First-principles data

Bi_6/(2×1)-O/W(110) (θ_O = 0.5 ML, O at 3-fold hollow sites), most stable flat-lying geometry / r2SCAN+rVV10 (remark: the flat form isn't level) / closest Bi···Bi contact within the cluster 3.00 Å / closest contact with a surface O atom 2.63 Å / Bader charge transfer from the cluster to the support (positive when the cluster loses electrons) 0.50 e / total Hirshfeld spin moment of the cluster 0.0 μ_B / adhesion energy from a single-point free-cluster reference at the supported geometry (positive if bound) 9.78 eV
cluster of 4 Bi atoms on the bare ZrN(100) surface, most stable flat-lying geometry / r2SCAN+rVV10 / closest Bi···Bi contact within the cluster 3.01 Å / closest contact with a surface Zr atom 3.18 Å / Bader charge transfer from the cluster to the support (positive when the cluster loses electrons) -1.60 e / total Hirshfeld spin moment of the cluster 0.0 μ_B / adhesion energy from a single-point free-cluster reference at the supported geometry (positive if bound) 5.85 eV